First-principles data

Crystal; Symmetry; System; Functional; Remark; Result
Ag3 Nb4; No. 191; -; HSE06; -; theoretical bandgap energy 0.00 eV
Cs4 O4 Ru1 (100); No. 87; 8.5 Å thin film; HSE06; not the ground state; surface energy per unit area 0.29 J m-2
Au1 Se3 Sr1 Y1; No. 63; Lu on the Y site (LuY), 16.7% Lu-doped; DD-r²SCANH+SOC; -; "theoretical width of the largest electronic gap close to E_F 2.303 eV; theoretical energy separation between the highest filled and lowest empty states 2.303 eV"
Co4 Si5; No. 11; Ir on the Co site (IrCo) (site 2 of 4), site fraction 1/16; r2SCAN; -; "cell length a 5.559 angstrom; b-axis lattice constant 3.390 angstrom; lattice parameter c 11.66 angstrom; average distance from the dopant site to its 7 nearest neighbors 2.448 angstrom; volume change per atom 1.325 %"
Sr2GeO4 (strontium orthogermanate); No. 14; P on the O site (PO) (site 1 of 4), site fraction 1/16; LDA; -; "net spin magnetization integrated over the cell 1 μB; maximum site-projected spin moment 0.586 μB"
Ca2Ag4ZnGa3; P-4m2; neutral Ca vacancy, 30-atom cell; r²SCAN+D4; -; density of electronic states g(E) within roughly 0.4 eV on either side of the Fermi level 0.437 states/eV per atom
Nb1 O6 Ra2 V1; No. 225; neutral O-site vacancy (v_O), 30-atom supercell, elemental reference states; PBEsol; not the ground state; E_form 5.56 eV
Mg2NbRh4In; P4/mmm; Au substituting for Rh, 1 in 16; HSE06; -; density of electronic states g(E) within roughly 0.4 eV on either side of the Fermi level 0.309 states/eV per atom
GaAlS3; Pnma; (010) surface, 5.3 Å film; LDA; -; theoretical minimum vertical band gap 2.064 eV
Pt1 Rh2 Sn1; No. 123; -; AM05; -; density of electronic states g(E) within roughly 0.4 eV on either side of the Fermi level 0.872 states/eV per atom
Mo1 Se8 Ta1 W2; No. 8; neutral Se on the W site (SeW) (site 2 of 2), 24-site supercell; rVV10; -; density of electronic states g(E) within roughly 0.4 eV on either side of the Fermi level 0.263 states/eV per atom
Si1 Te4 Tl2 Zn1; No. 121; -; LDA; -; theoretical bandgap energy 0.41 eV
zinc silicate phase II; -; Re on the Si site (ReSi), site fraction 1/4; r2SCAN; doubtful; ΔE_sub 7.75 eV
Ni4 Pd1 Pt3; No. 99; -; HSE06; doubtful: the cells may be in different spin or electronic states, so their differences needn't come from the stated change; "density of electronic states g(E) within roughly 0.2 eV on either side of the Fermi level 0.418 states/eV per atom; spin polarization ratio near the Fermi energy -41.68 %; maximum site-projected spin moment 1.268 μB"
F1 P1 Ra1 Zn1; No. 129; -; PBEsol; -; formation energy from the elements -1.83 eV/atom
Hf4 Ti1 Zn5; No. 123; -; HISS; -; volume 17.3 Å3/atom